[r2SCAN+rVV10] Y2AgTe (Cmcm): avg. Bader charge (Y) = 1.63 e, avg. Bader charge (Ag) = -1.74 e, avg. Bader charge (Te) = -1.53 e
[r²SCAN] Ba3SrMg8 (P3m1): closest Mg–Mg contact distance = 3.20 Å, distance between the nearest barium and magnesium atoms = 3.77 Å, distance between the nearest strontium and magnesium atoms = 3.77 Å
[r2SCAN+U] Ca3Co3(AsO4)4 (P21/c): calculated band gap Eg = 3.22 eV
[r²SCAN] Ta4Mo5 (I4/mmm): real dielectric function ε1(633 nm) = -4.2, absorptive part ε2 of the complex permittivity for 633 nm light = 25
[r2SCAN+U] Na3Co(NO2)6 (R-3): energy above the convex hull = 123 meV atom⁻¹, volumetric mass density = 2.59 g/cm³
[r²SCAN] Ce2CoNi2 (C2/m): μ_0M_s = 0.015 T, spin polarization P at the Fermi energy = -24 %
[r²SCAN] SmIr4B4 (P42/n): modulus of rigidity (G) = 80.7 GPa, Young's modulus E = 219 GPa, Poisson's ratio = 0.35, volumetric mass density = 13.8 g/cm³, bulk modulus −V(∂P/∂V) = 247 GPa, universal elastic anisotropy index = 0.63
[r²SCAN] Li3ScNp2Se6 (C2/m): net magnetization = 0.67 Bohr magnetons per atom
[r²SCAN] La2CuIn (Fm-3m): In 5s orbital occupancy per atom = 1.2, occupied In 5s band center relative to the Fermi level = -5.41 eV, In 5p orbital occupancy per atom = 2.3, occupied In 5p band center relative to the Fermi level = -1.26 eV
[r2SCAN+U] PaPu4O10 (I4/m): avg. Bader charge (Pa) = 2.97 e, avg. Bader charge (Pu) = 2.44 e, avg. Bader charge (O) = -1.27 e
[HSE] Cs2TlVOF5 (I4mm): calculated band gap Eg = 4.18 eV
[r²SCAN] Pd8PtGe2 (C2/m): cell volume per atom = 15.0 Å^3/atom
[r²SCAN] α-Y2TiO5: elastic constant C11 = 214 GPa, elastic constant C12 = 93.5 GPa, elastic constant C13 = 99.5 GPa, elastic constant C22 = 255 GPa, elastic constant C23 = 121 GPa, elastic constant C33 = 240 GPa
[r2SCAN+U] KCeIn2Br6 (R3): energy above the convex hull = 43 meV atom⁻¹, volumetric mass density = 3.71 g/cm³
[r²SCAN] Ti3Zn5 (I4/mmm): interband ε2 at 0.5 eV = 43, interband ε2 at 0.75 eV = 32, interband ε2 at 1 eV = 32, interband ε2 at 1.25 eV = 28, interband ε2 at 1.5 eV = 28, interband ε2 at 2 eV = 22
[r²SCAN] AuAlBi (P4/nmm): avg. Bader charge (Au) = -2.06 e, avg. Bader charge (Al) = 1.82 e, avg. Bader charge (Bi) = 0.24 e
[r²SCAN] CaFeAl11 (C2/m): d ln M/d ln V = 3.12, bulk modulus −V(∂P/∂V) = 80.7 GPa
[r²SCAN] ScTi2N2 (Immm): Vzz(Sc) = 3.56 ×10²¹ V/m², asymmetry parameter of the electric field gradient at Sc = 0.07, Sc quadrupolar coupling magnitude = 19.0 MHz, Sc NQR frequency ν_NQR (highest line) = 4.06 MHz, Vzz(Ti) = -4.27 ×10²¹ V/m², asymmetry parameter of the electric field gradient at Ti = 0.56
[r2SCAN+U] Li4PuO5 (I4/m): distance between the nearest plutonium and oxygen atoms = 1.99 Å, distance between the nearest lithium and oxygen atoms = 2.03 Å
[r2SCAN+U] MgNiGeO4 (Imma): band gap pressure coefficient = 20.6 meV/GPa, calculated dE_g/d ln V = -3.65 eV, calculated logarithmic volume derivative of the minimum direct bandgap = -3.65 eV, d ln M/d ln V = 0.00, bulk modulus −V(∂P/∂V) = 177 GPa
[r²SCAN] Ti2RuPd (P4/mmm): ΔHf = -0.64 eV per atom
[r²SCAN] Li2Y2NpS6 (C2/m): energy offset ΔE to the next same-spin valence band = 0.00 eV
[r²SCAN] SrY2PdO5 (P4/mbm): electron DOS effective mass = 10 m₀, CB effective density of states at 300 K = 8.4e+20 cm^-3, energy separation between the two lowest conduction bands = 0.00 eV, effective mass of holes = 2.6 m₀, valence band DOS mass = 3.0 m₀, effective valence band density of states (300 K) = 1.3e+20 cm^-3
[r²SCAN] Cu2ZnGa (Fm-3m): elastic constant C11 = 145 GPa, elastic constant C12 = 127 GPa, elastic constant C44 = 94.6 GPa